Computed values

## amorphous In-Ga oxide (In:Ga = 1:1), In atom (with a share of the trapped electrons; neighbours O at 2.08, 2.23, 2.29 and 2.34 Å; nearest metal In at 2.87 Å; 2.04 Å from the defect) at an O vacancy holding one H (charge -1; as H on metal; the missing O was bonded to 4 In; nearest metals In at 2.0 Å, In at 2.1 Å, In at 2.3 Å, In at 2.4 Å and In at 3.8 Å)
HSE06 ΔSCF on r²SCAN geometries results
remark: not checked against measurements; a learned potential made the glass; it may ionize in a larger cell; metals trap two of the electrons, and in HSE06 such forms are almost never as stable as charge +1; without the cell's charged background, about 0.2 eV higher per unit of positive charge
In 3d BE shift vs. mean In BE of the defect-free film: -0.95 eV